{"formula": "GaRh3", "sg": "I4/mmm", "xc": "LDA", "remark": "doubtful: it includes the strain energy of another functional's geometry", "formation energy per atom [eV per atom]": -0.32}
{"formula": "Be2Pb3S5", "sg": "I4/mmm", "xc": "HSE06", "formation energy per atom [eV per atom]": -0.41}